Calculated properties

| compound | space group | case | theory | result |
|---|---|---|---|---|
| CaTm5MgS8 | Immm | - | PBEsol | modulus of rigidity (G) 53 GPa; elastic modulus (E) 132 GPa |
| LuInN2 | R-3m | - | r2SCAN+rVV10 | formation energy from the elements -1.08 eV atom⁻¹ |
| MgNi2O3 | Immm | - | r2SCAN+U | net magnetic moment μ 0.00 Bohr magnetons per atom |
| CuGaSnTe4 | I-4 | temperature: 300 | Boltzmann equation in PET-MAD, on a structure that the potential relaxed and DFT didn't | coherence fraction κ_C/κ_L at 300 K (MLIP, BTE) 0.78 %; Γ_4ph/Γ_total of heat-carrying modes (300 K, BTE, ML potential) 9.3 %; cutoff MFP giving half of the total lattice thermal conductivity at 300 K by the BTE with a machine-learned force field 99.9 nm; κ_ph(300 K) along a from Boltzmann transport with a machine-learned force field 4.59 W m⁻¹ K⁻¹; lattice thermal conductivity κ_b at 300 K from BTE calculations with an ML potential 4.59 W m⁻¹ K⁻¹; κ_L along c at 300 K (MLIP-BTE) 5.65 W m⁻¹ K⁻¹ |
| schiavinatoite (NbBO4) | - | - | HSE06 | formation energy from the elements -2.67 eV atom⁻¹ |
| Sc3AsSe2 | Immm | - | linear response in r2SCAN | EPC constant λ 0.37 |
| PbZrO3 | P4/nmm | - | HSE06 | formation energy from the elements -2.48 eV atom⁻¹ |
| Ti4Ag9C3 | P-3m1 | - | phonons alone in r2SCAN, at 300 K | electron MFP at 300 K from r²SCAN 18.8 nm |
| AgCuB2Se4 | P2221 | - | r2SCAN | modulus of rigidity (G) 33 GPa; elastic modulus (E) 87 GPa |
| K3BaTa4O12 | Im-3m | - | r2SCAN | modulus of rigidity (G) 129 GPa; elastic modulus (E) 320 GPa |
| elpasolite-type Cs2AgInF6(110) slab | - | - | r2SCAN | surface energy per unit area 0.37 J m-2 |
| Li4C4Bi | R-3m | - | PBEsol | cell volume per atom 14.9 Å3/atom |